Simulation summary

β-Si3N4(0001) with surface group densities of 6.0 nm⁻² (OH) and 6.0 nm⁻² (NH), reaction O-[C4H12NSi]* + Hf(NMe2)4 → O-Hf(NMe2)3* + [C4H12NSi]NMe2 (Hf(NMe2)4 = tetrakis(dimethylamido)hafnium) at a full inhibitor layer of bis(dimethylamino)dimethylsilane (bound by SiMe2(NMe2)2 + H* → SiC4H12N* + C2H7N; 2.0 per nm²), 1.50 nm² slab cell, gas phase at 10 Pa
functional: transition-state theory on optB88-vdW//r2SCAN+rVV10
remark: not checked against measurements; from a constrained structure, not a true saddle; the final products' energy is unknown; the slab has a lower form; with estimated vibrations
log10(r_net / s⁻¹) per site at 150 °C, competing reactions neglected: -38.3
log10(r_net / s⁻¹) per site at 250 °C, competing reactions neglected: -31.5
log10(r_net / s⁻¹) per site at 350 °C, competing reactions neglected: -26.9

amorphous SiO2 surface bearing 4.1 OH groups per nm², reaction O-H* + Ru(tmm)(CO)3 → O-Ru(CO)3(tmm·H)* (Ru(tmm)(CO)3 = tricarbonyl(trimethylenemethane)ruthenium) at a full inhibitor layer of butyl(dimethylamino)dimethylsilane (bound by SiMe2(nBu)(NMe2) + H* → SiC6H15* + C2H7N; 2.1 per nm²), 1.45 nm² slab cell, gas phase at 10 Pa
functional: transition-state theory on optB88-vdW//r2SCAN+rVV10
remark: not checked against measurements; from a constrained structure, not a true saddle; one patch of a glass that a learned potential made; the product can fall back, so it assumes a further step that takes 1 s; the slab has a lower form; with estimated vibrations
log10(r_net / s⁻¹) per site at 150 °C, competing reactions neglected: -15.2
log10(r_net / s⁻¹) per site at 250 °C, competing reactions neglected: -15.0
log10(r_net / s⁻¹) per site at 350 °C, competing reactions neglected: -14.9

amorphous HfO2 with 6.7 OH per nm², reaction [C5H9O2]* + Hf(NMe2)4 → NMe2* + [C5H9O2]Hf(NMe2)3* (Hf(NMe2)4 = tetrakis(dimethylamido)hafnium) at a full inhibitor layer of pivalic acid (bound by tBuCOOH + OH* → C5H9O2* + H2O; 3.3 per nm²), less one molecule per cell,, 1.19 nm² cell, gas at 10 Pa
functional: transition-state theory on r2SCAN+rVV10
remark: not checked against measurements; from a constrained structure, not a true saddle; in the adsorbed product the ligand only bridges to the surface; one patch of a glass that a learned potential made; the product can fall back, so it assumes a further step that takes 1 s; with estimated vibrations
log10(r_net / s⁻¹) per site at 150 °C, competing reactions neglected: -16.6
log10(r_net / s⁻¹) per site at 250 °C, competing reactions neglected: -17.4
log10(r_net / s⁻¹) per site at 350 °C, competing reactions neglected: -17.9

bare ruthenium(0001), reaction [C2H5O]* + Hf(OtBu)4 → OtBu* + [C2H5O]Hf(OtBu)3 (Hf(OtBu)4 = tetrakis(tert-butoxo)hafnium) at a full inhibitor layer of ethanol (bound by EtOH → C2H5O* + ½ H2; 5.7 per nm²), 1.57 nm² slab cell, gas phase at 10 Pa
functional: transition-state theory on r2SCAN+rVV10
remark: not checked against measurements; from a constrained structure, not a true saddle; the final products' energy is unknown; with estimated vibrations
log10(r_net / s⁻¹) per site at 150 °C, competing reactions neglected: -41.4
log10(r_net / s⁻¹) per site at 250 °C, competing reactions neglected: -34.5
log10(r_net / s⁻¹) per site at 350 °C, competing reactions neglected: -29.8